[LDA on r²SCAN+rVV10 geometries] free-standing (001) slab of monoclinic (P21/c) Hf0.5Zr0.5O2 with 6 cation layers, Hf and Zr in alternate planes, 2×1 cell, bare, doped with 2 Nd for Hf and 1 O vacancy per 53 Å² cell, dopants in the outermost cation layer at the face with the lower vacuum level before doping (remark: the same calculation in r2SCAN+rVV10 missed its lab check; includes a lasting rearrangement of the host): Nd dopant segregation energy from the center of the film (negative favors segregation) = -0.999 eV per Nd
[one-shot HSE06 on r²SCAN+rVV10 orbitals and geometries] Pca2_1 ZrO2 (001) slab in vacuum (6 cation layers), polar axis c, 1×2 cell, with 2 × (OH⁻ added on the positive face and H⁺ added on the negative face), doped with 2 Nd for Zr and 1 O vacancy per 53 Å² cell, dopants in the outermost cation layer at the polarization's positive face (remark: the same calculation in r2SCAN+rVV10 missed its lab check; includes a lasting rearrangement of the host; includes a rearrangement of a face with the dopants in the middle): Nd dopant segregation energy from the center of the film (negative favors segregation) = -0.429 eV per Nd